Calculations on Cu2SiSe3 in P21/c (-0.75% biaxial strain in the (001) plane) with PET-MAD-S 1.6 (machine-learned potential) yield a volume per atom of 21 Å³ per atom.
With DFT (PBEsol), we obtain for Co2Cu7 intermetallic in P-31m, #162 a DOS within ~0.2 eV of EF of 0.561 states/eV per atom, a spin polarization near the Fermi level of -36.91 %, a max. atomic spin moment ms of 1.453 μ_B and an orbital magnetic moment of the most magnetic element of 0.082 μ_B.
Calculations on BaSrMgH6 (barium strontium magnesium hydride) in P3m1, #156 with DFT-LDA yield a calculated Eg^dir of 2.734 eV.
With hybrid DFT (HSE06), we obtain for Ti2SiN in R-3m, #166 (in the Ti2GeN lattice) a calculated band gap Eg of 0.0 eV.